Computed values

- tetragonal Pd6Sc3YMg2 (space group I4mm, #107): PBEsol bulk modulus 110 GPa
- Zn2OS (space group I-42d): r2SCAN+D3(BJ) calculated widest gap near the Fermi level 1.762 eV, calculated gap between filled and empty levels 1.762 eV; vs experiment: ZnO0.5S0.5 (alloy): band gap = 2.6 eV (film)
- orthorhombic Pt5PdGe3 (space group Amm2, #38): r²SCAN density 15.55 g/cm³, mean distance to the nearest neighbour 2.499 Å, lattice constant a 3.633 Å, lattice constant b 11.56 Å, lattice constant c 6.611 Å, mean distance from Pt to its 10 nearest neighbours 2.774 Å
- KFeCr2O8 (space group C2/m), neutral Cr interstitial, 36-atom cell, from the pure elements: r²SCAN (remark: not the ground state; doubtful) formation energy -1.6 eV
- monoclinic ordered Mg0.25Zn0.75S0.25Se0.75 (space group Cm, #8), (010) surface plane, 4.0 Å thin film: HSE06 calculated smallest direct gap 3.900 eV
- FrVTe2 (space group C2/c), (001) surface, 11.3 Å film: PBEsol electron affinity 3.8 eV
- tetragonal ordered Hf0.2Zr0.4Ti0.4N (space group I4mm, #107), (110) surface plane, 8.9 Å thin film: HSE06 (remark: doubtful: it includes the strain energy of another functional's geometry) surface energy 1.4 J/m2
- HfTi3Bi2P2 (space group P3m1), (11-20) surface, 7.3 Å film: r2SCAN+D3(BJ)+SOC (remark: doubtful: it includes the strain energy of another functional's geometry) surface energy 1.7 J/m2
- orthorhombic Al5Au5Sr2 (space group Pmmm, #47), In atom occupying an Al lattice site (next to 3 Al and 5 Au), site fraction 1/10: PBEsol density of states within about 0.4 eV of the Fermi level 0.377 states/eV per atom
- hexagonal ordered Ba0.875Sr0.125S (space group P-6m2, #187): DSH calculated band gap 3.5 eV
- CaCo2Sn2 (space group I4/mmm), (100) surface, 6.3 Å film: PBEsol work function 3.6 eV
- trigonal Zn2Au2Ba3P4 (space group P-3m1, #164), neutral vacant Au site, periodic cell with 33 atoms: r²SCAN density of states within about 0.4 eV of the Fermi level 0.095 states/eV per atom